{"formula": "Ba2YTaO6", "sg": "I4/m", "case": "partner: Ag(111)", "xc": "DFT (r2SCAN)", "r²SCAN adhesion energy per unit area on silver (111) [J m⁻²]": 0.39, "r2SCAN wetting ratio with Ag(111)": 0.22}
{"formula": "Ca2MgTeO6", "sg": "P21/c", "case": "partner: Ag(111), face: (0 0 1)", "xc": "DFT (r2SCAN)", "r²SCAN adhesion energy per unit area on silver (111) [J m⁻²]": 0.39, "r2SCAN wetting ratio with Ag(111)": 0.21, "interfacial energy with Ag(111) (r2SCAN) [J m⁻²]": 2.05}